Se in P3121
functional: PBEsol
a: 4.039 Å
c-axis length: 5.125 Å
observed: a = 4.36, c = 4.96 Å (γ)

AlGaAsSb in Pmm2, Ge_{As} defect, 1/8 substitution
functional: r2SCAN
calculated maximum gap around the Fermi energy: 0.481 eV
calculated E_gap (HOMO-LUMO): 0.000 eV

ordered ZnS0.5Se0.5 in P63mc, (10-10) surface, 13.4-Å-thick slab
functional: PBE0@PBE
electron affinity (EA): 3.2 eV

GeAsSe in Pnna, nanosheet, 2-layer-thick film
functional: PBE+D3(BJ)
cleavage energy E_cl: 0.4 J/m^2